At the r²SCAN level, barium incorporated on the hafnium sublattice neighboring sulfur incorporated on the oxygen sublattice (BaHf–SO) in m-HfO2 (charge -2, on the O site with 3 Hf at 2.04 to 2.14 Å) shows a Bader effective charge of an individual O atom at a distance of 3.7 Å from the defect center of -1.35 e, a Bader effective charge of an individual O atom at a distance of 3.8 Å from the defect center of -1.35 e, a Bader effective charge of an individual O atom at a distance of 4.0 Å from the defect center of -1.30 e, a Bader effective charge of an individual Hf atom at a distance of 4.0 Å from the defect center of 2.62 e, a Bader effective charge of an individual O atom at a distance of 4.4 Å from the defect center of -1.33 e and a Bader effective charge of an individual O atom at a distance of 5.4 Å from the defect center of -1.29 e.